DFT results

Q: What does r2SCAN meta-GGA give for the C-decorated Cu Σ5(210) grain boundary (one C atom in each of interstitial voids 1 and 2)?
A: The segregation energy per defect is -1.34 eV, the boundary energy is -1.99 J/m² and the excess volume is 1.19 Å.